We ran r2SCAN+rVV10 on the reaction O-GaCl2* + H2O → O-GaCl(OH)* + HCl (co-reactant's ligand exchange; following O-H* + GaCl3 → O-GaCl2* + HCl; the grafted Ga is bonded to one O and one OH of the surface) on hydroxylated bixbyite In2O3(111), with 3.4 bridging OH per nm² (1.78 nm² cell) and found that its new Ga-O bond length in the product is 1.83 Å.